When an In atom (bonded to 5 O; 3.81 Å from the defect) at an O vacancy holding one H (charge -1; as H on metal; the missing O was bonded to 3 In and 1 Ga; nearest metals Ga at 2.0 Å, In at 2.3 Å, In at 2.3 Å, In at 2.8 Å and Zn at 3.5 Å) in amorphous In-Ga-Zn oxide (In:Ga:Zn = 3:2:1) is calculated with r²SCAN (remark: not checked against measurements; a learned potential made the glass; it may ionize in a larger cell; metals trap two of the electrons, and in HSE06 such forms are almost never as stable as charge +1; includes a lasting rearrangement of the glass; without the cell's charged background, about 0.2 eV higher per unit of positive charge; with the core hole its sign may differ), the initial-state indium 1s core-electron binding energy minus its mean value in the film without defects is 0.35 eV and the change in the atom's initial-state In 1s binding energy on introducing the defect is 0.07 eV.
We ran r²SCAN + defect scattering theory on F_Al in RuAl in Pm-3m, #221 (remark: not checked against measurements) and found that its dilute-limit defect resistivity per at.% is 5.93 μΩ cm per at.%.